Computed values

the NH3⁺ + SiCl + 2e⁻ fragmentation channel of gas-phase SiCl(NH3) under electron impact was studied in CCSD(T)//ωB97X-D3(BJ) (remark: not checked against measurements), where its thermodynamic energy threshold E_thr at 0 K equals 10.95 eV.